Calculated properties

- the reaction CHCHCHCHCHO* → CHCHCHCHCO* + H* on Rh(111): RPBE//rev-vdW-DF2 (remark: not checked against measurements) reaction energy for separately adsorbed reactants and products -0.46 eV
- the reaction Al(N(CH3)2)2Cl* → Al(N(CH3)2)2* + Cl* on Al-terminated γ-TiAl(110): optB88-vdW//rev-vdW-DF2 (remark: this method puts whole depositions too far uphill) reaction energy for separately adsorbed reactants and products 0.37 eV
- OBO* → BO* + O* on Ir(111): optB88-vdW//rev-vdW-DF2 (remark: not checked against measurements) reaction energy for separately adsorbed reactants and products 0.67 eV
- reaction Ru(Me-amd)2(CO)2* → Ru(CH3NC(CH2)NCH3)(Me-amd)(CO)2* + H* on Ru(10-11), Me-amd: N,N'-dimethylacetamidinate: optB88-vdW//rev-vdW-DF2 (remark: this method puts whole depositions too far uphill) reaction energy for separately adsorbed reactants and products -0.32 eV
- the reaction SiBr* + H* → HBr* + Si* on Mo(321): optB88-vdW//rev-vdW-DF2 (remark: not checked against measurements) reaction energy for separately adsorbed reactants and products 0.63 eV
- HCN* decomposition to CH* + N* on the mixed N–Ti termination of TiN(100): RPBE//rev-vdW-DF2 (remark: not checked against measurements) reaction energy for separately adsorbed reactants and products 1.94 eV
- the reaction HCN* → CH* + N* on Ni/Si-terminated NiSi(111): optB88-vdW//rev-vdW-DF2 (remark: not checked against measurements) reaction energy for separately adsorbed reactants and products -0.05 eV
- the reaction HCl* → Cl* + H* on Co(0001): rev-vdW-DF2 (remark: not checked against measurements) reaction energy for separately adsorbed reactants and products -1.83 eV
- the reaction cyclo[C(CH)CCHCHCH]* → CHCCHCHCHC* on Si-terminated IrSi(011) (axes b < a < c): RPBE//rev-vdW-DF2 (remark: not checked against measurements) reaction energy for separately adsorbed reactants and products 0.94 eV
- (2×1) Si(100) with F on every dimer atom, one each, etch step F(g) → F (on its neighbour Si), with the surface's Si-Si parted (the first reaction of F• near the Si-Si back bond of (*Si)2(*SiF)SiF), 1.18 nm² cell: r2SCAN+rVV10 (remark: not checked against measurements) reaction energy from the separated reactants to the product -3.38 eV
- Mo(NH₂)Cl₂*-to-Mo(HCl)(NH)Cl* conversion on Mo/N-terminated beta-Mo₂N(001): r2SCAN+rVV10//rev-vdW-DF2 (remark: this method puts whole depositions too far uphill) reaction energy for separately adsorbed reactants and products 1.90 eV
- the reaction cyclo[CH2CH2CH2CH2CH]* → cyclo[CH2CH2CH2CHCH]* + H* on Al-terminated RuAl(100): optB88-vdW//rev-vdW-DF2 (remark: not checked against measurements) reaction energy for separately adsorbed reactants and products 0.22 eV
- surface reaction H₂* + Cl* → HCl* + H* on the W(110) surface: RPBE//rev-vdW-DF2 (remark: not checked against measurements) reaction energy for separately adsorbed reactants and products 1.17 eV
- H abstraction from adsorbed cyclo[CH(CH₂CH₃)CH₂CH₂CH₂CH₂] giving adsorbed cyclo[C(CH₂CH₃)CH₂CH₂CH₂CH₂] and adsorbed H on Ni-terminated δ-Ni₂Si(100) (b < a < c setting): r2SCAN+rVV10//rev-vdW-DF2 (remark: not checked against measurements) reaction energy for separately adsorbed reactants and products 0.25 eV
- amorphous HfO₂ surface bearing 6.7 OH groups per nm², reaction O-H* + MoO2Br2 → O-MoOBr2(OH)*, 1.19 nm² cell: r2SCAN+rVV10 (remark: not checked against measurements; one patch of a glass that a learned potential made) reaction energy to the adsorbed products, relative to the separated reactants -1.64 eV
- NH₂/OH/NH-terminated amorphous Si₂N₂O (1.7, 3.4 and 3.4 groups/nm², respectively), reaction Mo(CO)6 → Mo(CO)5* + CO, 1.18 nm² cell: rev-vdW-DF2//r2SCAN+rVV10 (remark: not checked against measurements; its edge-sharing tetrahedra may be unusually reactive; one patch of a glass that a learned potential made; the slab has a lower form) reaction energy to the adsorbed products, relative to the separated reactants 0.31 eV, energy of the separated products relative to the separated reactants 0.44 eV, desorption energy of the gaseous by-product 0.13 eV
- loss of one N atom from adsorbed CH₃CH(CH₃)NC(CH₃)N to the surface, forming CH₃CH(CH₃)NCCH₃* and N*, on Al-terminated CuAl₂(001) (θ phase): r2SCAN+rVV10//rev-vdW-DF2 (remark: not checked against measurements) reaction energy for separately adsorbed reactants and products 0.21 eV
- amorphous SiO2 with 4.1 OH per nm², reaction O-H* + AlMe2(OiPr) → O-AlMe(OiPr)* + CH4 (AlMe2(OiPr) = isopropoxodimethylaluminium), 1.45 nm² cell: ωB97M-V//r2SCAN+rVV10 (remark: not checked against measurements; one patch of a glass that a learned potential made; the gaseous product is hardly bound there; the slab has a lower form) reaction energy to the adsorbed products, relative to the separated reactants -2.39 eV
- the reaction CO2* → CO* + O* on N-terminated ε-TaN(10-11): optB88-vdW//rev-vdW-DF2 (remark: not checked against measurements) reaction energy for separately adsorbed reactants and products -0.98 eV
- HCO* → CO* + H* on Ni(111): r2SCAN+rVV10//rev-vdW-DF2 (remark: not checked against measurements) reaction energy for separately adsorbed reactants and products -1.22 eV
- CCHCHO* → CCHCO* + H* on Cu(111): rev-vdW-DF2 (remark: not checked against measurements) reaction energy for separately adsorbed reactants and products 0.82 eV
- decomposition of MoO(OH)Br₂* to MoOBr₂* + OH* on the Si-terminated (101̄1) facet of hexagonal-phase MoSi₂: optB88-vdW//rev-vdW-DF2 (remark: this method puts whole depositions too far uphill) reaction energy for separately adsorbed reactants and products -0.91 eV
- reaction AlH2(EtCp)* → AlH2* + (EtCp)* on Al/Ni-terminated NiAl(110): r2SCAN+rVV10//rev-vdW-DF2 (remark: this method puts whole depositions too far uphill) reaction energy for separately adsorbed reactants and products 0.31 eV
- reaction SiI* → I* + Si* on Si/Ti-terminated C54-TiSi2(131) (axes a < b < c): rev-vdW-DF2 (remark: not checked against measurements; the surface itself rearranges) reaction energy for separately adsorbed reactants and products -1.19 eV